DFT results

With r2SCAN, we obtain for a substitutional Co impurity at the Si site (Co_Si) in 4H-SiC (4H host, defect with net charge +1 on the hexagonal silicon lattice site) a radial distance R of the 3 nearest C atoms from Co of 1.88 angstrom, a Co–C bond-stretching stiffness for each of the 3 C atoms closest to Co of 8.9 eV/Å², an interatomic distance r(Co–C) to the 4th closest C atom of 1.90 angstrom and a spring constant along the line from cobalt to the 4th closest carbon atom of 8.6 eV/Å².